Calculations on TaNbSe5 in P2/m with PET-MAD-S 1.6 (machine-learned potential) yield an atomic volume of 30 Å³/atom.
With PBE, we obtain for YSc2In2N5 in Cm a calculated largest gap near E_F of 1.243 eV and a calculated ε(lowest unoccupied) − ε(highest occupied) of 1.243 eV.
Calculations on Pt5HgP in P4/mmm with AM05 yield a near-Fermi-level density of states (DOS, window half-width ≈ 0.4 eV) of 0.479 states/eV per atom.
Calculations on a (111) film of NiSi2 (about 12 Å thick, with V for the outermost Si) with revPBE yield a work function Φ of 3.2 eV.
Calculations on the (100) Cr3B4 surface in Immm (film thickness 5.8 Å) with LDA (remark: doubtful) yield a work function Φ of 4.7 eV. Experimentally, Cr3B4 (Immm) has a work function of 3.1 eV (thermionic emission).
Calculations on the (11-20) surface of Ta2CS in R-3m (4.9 Å film) with r²SCAN yield a work function Φ of 3.9 eV.
Calculations on a neutral Hf vacancy defect (3-fold site) in Hf2SSeTe2 in P3m1 (24-atom simulation cell) with LDA yield a near-Fermi-level density of states (DOS, window half-width ≈ 0.4 eV) of 0.246 states/eV per atom.
Calculations on neutral Pb on the Ge site (site 4 of 5) in PbGe7 in Pmm2 (32-atom simulation cell) with PBEsol yield a near-Fermi-level density of states (DOS, window half-width ≈ 0.4 eV) of 0.119 states/eV per atom.
With PET-OMat-S (machine-learned potential), we obtain for Si3C in R3m a heat of formation of 0.3 eV per atom.
Calculations on a 2D slab of manganese phosphorus trisulfide with HSE06 (remark: not the ground state) yield a magnetization M of 1.0 μB/atom.
Calculations on the (10-10) MoIr surface in R-3m (film thickness 5.5 Å) with r2SCAN+rVV10 (remark: doubtful: it includes the strain energy of another functional's geometry) yield a surface energy per unit area of 3.2 J/m².
Calculations on Ga6PAs5 in P3m1 with PBEsol (remark: doubtful) yield a mean high-frequency relative permittivity of 14.17 and a direction-averaged n(0) of 3.764.